formula	space group	functional	result
Ag₂TiTe₃	No. 12	r²SCAN+rVV10	44 component of the elastic stiffness tensor in Voigt notation 22.5 GPa; 55 component of the elastic stiffness tensor in Voigt notation 22.0 GPa; 66 component of the elastic stiffness tensor in Voigt notation 8.9 GPa; 15 component of the elastic stiffness tensor in Voigt notation 5.9 GPa; 25 component of the elastic stiffness tensor in Voigt notation 8.8 GPa; 35 component of the elastic stiffness tensor in Voigt notation 7.1 GPa
O3-LiCrO₂	-	r²SCAN+U	11 component of the elastic stiffness tensor in Voigt notation 327 GPa; 12 component of the elastic stiffness tensor in Voigt notation 86.7 GPa; 13 component of the elastic stiffness tensor in Voigt notation 54.9 GPa; 33 component of the elastic stiffness tensor in Voigt notation 227 GPa; 44 component of the elastic stiffness tensor in Voigt notation 58.6 GPa; 14 component of the elastic stiffness tensor in Voigt notation -14.2 GPa